Relaxed structures from a DFT study of cyclo[CCCCHCH] adsorbed on Al-terminated D023-ZrAl3(110)

They can include metastable forms and reference structures, such as a clean host or a free molecule. Learned potentials proposed many of the starting structures, and made any amorphous part.

A slab (Al66C5H2Zr18), relaxed in rev-vdW-DF2 with the first 48 atoms held:
91
Lattice="12.1265 0 0 -0.2084 12.1247 0 0 0 25" pbc="T T F"
Al 6.063 0 6
Al 0.993 1.01 6
Al 8.05 2.021 6
Al 2.979 3.031 6
Al 10.036 4.042 6
Al 4.966 5.052 6
Al -0.104 6.062 6
Al 6.952 7.073 6
Al 1.882 8.083 6
Al 8.938 9.094 6
Al 3.869 10.104 6
Al 10.925 11.114 6
Al 3.529 0.505 7.417
Zr 10.662 1.439 7.417
Zr 5.437 2.602 7.417
Al 0.444 3.537 7.417
Al 7.502 4.546 7.417
Zr 2.508 5.481 7.417
Zr 9.41 6.644 7.417
Al 4.416 7.579 7.417
Al 11.474 8.588 7.417
Zr 6.481 9.523 7.417
Zr 1.256 10.685 7.417
Al 8.389 11.62 7.417
Al 6.063 0 8.834
Al 0.993 1.01 8.834
Al 8.05 2.021 8.834
Al 2.979 3.031 8.834
Al 10.036 4.042 8.834
Al 4.966 5.052 8.834
Al -0.104 6.062 8.834
Al 6.952 7.073 8.834
Al 1.882 8.083 8.834
Al 8.938 9.094 8.834
Al 3.869 10.104 8.834
Al 10.925 11.114 8.834
Zr 3.451 0.581 10.25
Al 10.584 1.516 10.25
Al 5.515 2.525 10.25
Zr 0.522 3.46 10.25
Zr 7.423 4.623 10.25
Al 2.43 5.558 10.25
Al 9.488 6.567 10.25
Zr 4.495 7.502 10.25
Zr 11.396 8.665 10.25
Al 6.403 9.599 10.25
Al 1.334 10.608 10.25
Zr 8.467 11.543 10.25
Al 6.06 0.011 11.65
Al 8.036 2.004 11.625
Al 10.021 4.041 11.582
Al -0.098 6.064 11.583
Al 1.881 8.075 11.586
Al 3.856 10.112 11.577
Al 0.995 1.012 11.707
Al 6.955 7.087 11.696
Al 8.947 9.13 11.723
Al 10.889 11.114 11.723
Al 2.971 3.005 11.757
Al 5.004 5.074 11.768
Zr 5.453 2.576 13.027
Zr 9.434 6.667 13.039
Zr 1.221 10.649 13.026
Zr 10.656 1.471 13.074
Zr 2.53 5.475 13.086
Zr 6.455 9.566 13.052
Al 3.447 0.485 13.212
Al 7.435 4.664 13.342
Al 0.537 3.469 13.44
Al 4.479 7.548 13.39
Al 11.385 8.666 13.437
Al 8.363 11.667 13.419
Al 10.085 4.104 14.232
Al -0.078 6.067 14.235
Al 1.867 8.068 14.239
Al 3.798 10.072 14.238
Al 8.105 2.23 14.372
Al 5.696 12 14.42
Al 1.048 1 14.511
Al 6.973 7.124 14.487
Al 8.923 9.155 14.544
Al 10.872 11.127 14.546
Al 3.071 2.922 14.622
Al 4.87 5.264 14.82
C 4.996 2.657 15.35
C 5.955 1.576 15.454
C 5.54 3.836 15.995
C 7.045 2.112 16.297
C 6.742 3.461 16.634
H 7.774 1.482 16.821
H 7.395 4.119 17.21

A slab (Al66C5H2Zr18), relaxed in rev-vdW-DF2 with the first 48 atoms held:
91
Lattice="12.1265 0 0 -0.2084 12.1247 0 0 0 25" pbc="T T F"
Al 6.063 0 6
Al 0.993 1.01 6
Al 8.05 2.021 6
Al 2.979 3.031 6
Al 10.036 4.042 6
Al 4.966 5.052 6
Al -0.104 6.062 6
Al 6.952 7.073 6
Al 1.882 8.083 6
Al 8.938 9.094 6
Al 3.869 10.104 6
Al 10.925 11.114 6
Al 3.529 0.505 7.417
Zr 10.662 1.439 7.417
Zr 5.437 2.602 7.417
Al 0.444 3.537 7.417
Al 7.502 4.546 7.417
Zr 2.508 5.481 7.417
Zr 9.41 6.644 7.417
Al 4.416 7.579 7.417
Al 11.474 8.588 7.417
Zr 6.481 9.523 7.417
Zr 1.256 10.685 7.417
Al 8.389 11.62 7.417
Al 6.063 0 8.834
Al 0.993 1.01 8.834
Al 8.05 2.021 8.834
Al 2.979 3.031 8.834
Al 10.036 4.042 8.834
Al 4.966 5.052 8.834
Al -0.104 6.062 8.834
Al 6.952 7.073 8.834
Al 1.882 8.083 8.834
Al 8.938 9.094 8.834
Al 3.869 10.104 8.834
Al 10.925 11.114 8.834
Zr 3.451 0.581 10.25
Al 10.584 1.516 10.25
Al 5.515 2.525 10.25
Zr 0.522 3.46 10.25
Zr 7.423 4.623 10.25
Al 2.43 5.558 10.25
Al 9.488 6.567 10.25
Zr 4.495 7.502 10.25
Zr 11.396 8.665 10.25
Al 6.403 9.599 10.25
Al 1.334 10.608 10.25
Zr 8.467 11.543 10.25
Al 8.043 2.029 11.578
Al 10.041 4.064 11.635
Al 1.884 8.09 11.57
Al 3.882 10.106 11.582
Al 5.858 12.119 11.581
Al 0.993 1.035 11.721
Al 2.942 3.017 11.715
Al 4.972 5.044 11.691
Al 12.021 6.076 11.708
Al 6.934 7.044 11.748
Al 8.965 9.102 11.721
Al 10.918 11.11 11.721
Zr 5.398 2.562 13.021
Zr 2.53 5.507 13.038
Zr 9.415 6.604 13.05
Zr 1.287 10.7 13.04
Zr 10.628 1.484 13.074
Zr 6.517 9.516 13.075
Al 7.376 4.546 13.217
Al 11.465 8.63 13.341
Al 3.444 0.578 13.434
Al 0.406 3.582 13.381
Al 4.514 7.518 13.401
Al 8.474 11.549 13.473
Al 7.986 2.009 14.233
Al 1.98 8.149 14.216
Al 3.911 10.117 14.235
Al 5.856 12.113 14.232
Al 9.838 4.025 14.373
Al 0.982 1.075 14.541
Al 2.924 3.045 14.541
Al 4.98 5.026 14.495
Al 10.966 11.12 14.507
Al 0.289 6.086 14.629
Al 6.914 6.982 14.642
Al 9.034 9.076 14.599
C 9.791 5.845 15.291
C 8.698 6.756 15.541
C 10.992 6.356 15.926
C 9.26 7.783 16.442
C 10.624 7.482 16.692
H 8.646 8.452 17.058
H 11.295 8.098 17.293

A slab (Al66C5H2Zr18), relaxed in rev-vdW-DF2 with the first 48 atoms held:
91
Lattice="12.1265 0 0 -0.2084 12.1247 0 0 0 25" pbc="T T F"
Al 6.063 0 6
Al 0.993 1.01 6
Al 8.05 2.021 6
Al 2.979 3.031 6
Al 10.036 4.042 6
Al 4.966 5.052 6
Al -0.104 6.062 6
Al 6.952 7.073 6
Al 1.882 8.083 6
Al 8.938 9.094 6
Al 3.869 10.104 6
Al 10.925 11.114 6
Al 3.529 0.505 7.417
Zr 10.662 1.439 7.417
Zr 5.437 2.602 7.417
Al 0.444 3.537 7.417
Al 7.502 4.546 7.417
Zr 2.508 5.481 7.417
Zr 9.41 6.644 7.417
Al 4.416 7.579 7.417
Al 11.474 8.588 7.417
Zr 6.481 9.523 7.417
Zr 1.256 10.685 7.417
Al 8.389 11.62 7.417
Al 6.063 0 8.834
Al 0.993 1.01 8.834
Al 8.05 2.021 8.834
Al 2.979 3.031 8.834
Al 10.036 4.042 8.834
Al 4.966 5.052 8.834
Al -0.104 6.062 8.834
Al 6.952 7.073 8.834
Al 1.882 8.083 8.834
Al 8.938 9.094 8.834
Al 3.869 10.104 8.834
Al 10.925 11.114 8.834
Zr 3.451 0.581 10.25
Al 10.584 1.516 10.25
Al 5.515 2.525 10.25
Zr 0.522 3.46 10.25
Zr 7.423 4.623 10.25
Al 2.43 5.558 10.25
Al 9.488 6.567 10.25
Zr 4.495 7.502 10.25
Zr 11.396 8.665 10.25
Al 6.403 9.599 10.25
Al 1.334 10.608 10.25
Zr 8.467 11.543 10.25
Al 6.072 -0.001 11.588
Al 8.053 2.011 11.588
Al 10.023 4.041 11.571
Al 1.905 8.088 11.565
Al 3.878 10.11 11.582
Al 1.005 1.022 11.712
Al 2.973 3.025 11.723
Al 4.979 5.068 11.723
Al 11.997 6.072 11.688
Al 6.964 7.051 11.727
Al 8.941 9.117 11.709
Al 10.929 11.085 11.722
Zr 5.467 2.584 13.048
Zr 1.333 10.708 13.015
Zr 10.661 1.4 13.054
Zr 2.486 5.502 13.057
Zr 9.431 6.7 13.132
Al 11.633 8.62 13.1
Zr 6.485 9.516 13.052
Al 8.434 11.578 13.28
Al 3.496 0.578 13.404
Al 0.521 3.422 13.411
Al 7.444 4.607 13.423
Al 4.48 7.506 13.354
Al 10.033 3.989 14.2
Al 3.905 10.121 14.233
Al 8.061 2.02 14.25
Al 1.98 8.125 14.258
Al 5.856 12.119 14.254
Al 2.994 3.023 14.544
Al 4.951 5.042 14.531
Al -0.025 5.844 14.47
Al 1.036 1 14.556
Al 6.845 7.018 14.553
Al 10.993 11.11 14.562
C 10.566 8.144 14.785
Al 8.592 9.111 14.758
C 11.357 7.262 15.62
C 10.371 9.427 15.576
C 11.55 7.899 16.872
C 10.955 9.163 16.855
H -0.029 7.477 17.716
H 10.972 9.876 17.681
